Simulation summary

Ni3Co4Mn [P-4m2] | DFT (PBEsol) (remark: doubtful: it includes the strain energy of another functional's geometry) | formation enthalpy 0.03 eV atom⁻¹